We ran G0W0 from r2SCAN+U on orthorhombic lithium chromate(V) (Li$_{3}$CrO$_{4}$) (Pmn2$_{1}$) (start: r²SCAN+U) and found that its G0W0 band gap starting from r2SCAN+U is 2.66 eV, its smallest direct QP gap between same-spin bands from one-shot GW on r2SCAN+U is 2.78 eV, its CBM exchange splitting (G0W0, r²SCAN+U starting point) is 0.75 eV and its spin splitting ΔE$_{VBM}$ (G₀W₀/r²SCAN+U) is 2.74 eV.
We ran r2SCAN+rVV10 on tetragonal Cu$_{3}$GeSe$_{4}$ (I$\bar{4}$2m) and found that its charge-current spin polarization P$_{j}$ (majority spin positive) is 0.00 %, its rms electron velocity at the Fermi level is 3.79 10⁵ m/s, its ω$_{p}$,min over all directions is 3.01 eV, its bulk resistivity times mean free path, ρ$_{0λ}$ is 22.0 10⁻¹⁶ Ω m², its ρ$_{0λ}$ along the optimal transport axis is 21.4 10⁻¹⁶ Ω m² and its resistivity–mean free path product along the least favorable axis is 23.4 10⁻¹⁶ Ω m².
We ran DFT-r2SCAN on trigonal LuLiTeS (P3m1) and found that its ρ is 5.55 g cm⁻³, its energy above the convex hull of competing phases is 42 meV atom⁻¹ and its E$_{coh}$ is 4.52 eV atom⁻¹.
When rock-salt SrO (Fm-3m) (temperature: 300) is calculated with Boltzmann equation in the hybrid HSE06, the orientationally averaged κ$_{ph}$ at T = 300 K from the BTE with HSE06 force constants is 11.64 W/m-K, the phonon thermal conductivity κ$_{ph}$ in the direction where it is lowest, from the Boltzmann equation with HSE06 at 300 K is 11.64 W/m-K, the ratio of maximum to minimum directional lattice thermal conductivity at 300 K from the Boltzmann transport equation with HSE06 is 1.00, the average phonon broadening relative to mode frequency at 300 K from the BTE with the HSE06 hybrid functional is 2.99 % and the HSE06 BTE fraction of phonon thermal conductivity arising from intermode tunneling at 300 K is 1.00 %. Experiment gives it a thermal conductivity of 0.12 W/(cm K) (rocksalt, 298 K).